{"compound": "the reaction Ru(cymene)(chd)* + O* → Ru(cyclo[CH2CHCHCHCHCH])(cymene)* + OH* on Ru(10-11)", "system": "chd: 1,3-cyclohexadiene, cymene: p-cymene", "method": "optB88-vdW//rev-vdW-DF2", "remark": "this method puts whole depositions too far uphill", "reaction energy (each species adsorbed separately) [eV]": -2.62}
{"compound": "bare Mo(110)", "system": "reaction MoO2Cl2 → MoOCl2* + O* at a full inhibitor layer of methanethiol (bound by MeSH → CH3S* + ½ H2; 7.8 per nm²), 1.54 nm² cell", "method": "r2SCAN+rVV10", "remark": "not checked against measurements", "reaction energy (from the separated reactants to the adsorbed products) [eV]": -1.96}